DFT results

compound & symmetry & system & method & remark & calculated band gap [eV] & measured \\
\hline
beta-yttrium trifluoride & - & - & HSEsol & - & 10.30 & - \\
antifluorite Mg2Ge & Fm-3m & on the r2SCAN structure & evGW0 & - & 0.77 & band gap 0.55 eV (polycrystal, thermal gap, extrapolated to 0 K) \\
Mg2GeSe4 & Pnma & on the r2SCAN structure & HLE17 & - & 1.97 & band gap 2.02 eV (orthorhombic, single crystal) \\
Tb$_4$GaSbS$_9$ & Aea2, #41 & geometry: r2SCAN & DD-r2SCANH & 4f levels left out & 3.40 & band gap 2.44 eV (orthorhombic) \\